Compound & Symmetry & Method & Result \\
\hline
MgRh6Ge4 & No. 187 & r²SCAN & compression modulus 191 GPa \\
BaCuO2 & No. 194 & r²SCAN with spin–orbit coupling & local orbital moment on Cu for spin quantisation along the c axis 0.052 μB; local orbital moment on O for spin quantisation along the c axis 0.016 μB; orbital magnetic moment of copper with spins along [0.88 1 0] 0.044 μB; orbital magnetic moment of oxygen with spins along [0.88 1 0] -0.001 μB \\
RaCaCl4 & P2/c & r²SCAN+rVV10 & me* 0.42 mₑ \\
Ca2NH & No. 227 & HSE & calculated smallest direct gap 2.47 eV; calculated Eg^SOC 2.44 eV \\